formula; symmetry; theory; result
NiIrB; Fdd2; r²SCAN; "magnitude of the Ir quadrupole coupling constant 431 MHz; maximum iridium nuclear quadrupole resonance (NQR) frequency 227 MHz"
IrMoSe4; P1; r2SCAN+rVV10; "number of 5d electrons per iridium atom in filled states 7.6; VBM-referenced center of mass of the occupied Ir 5d partial DOS -3.54 eV; number of 4d electrons per molybdenum atom in filled states 5.1; VBM-referenced center of mass of the occupied Mo 4d partial DOS -2.94 eV; number of 4p electrons per selenium atom in filled states 4.2; VBM-referenced center of mass of the occupied Se 4p partial DOS -3.50 eV"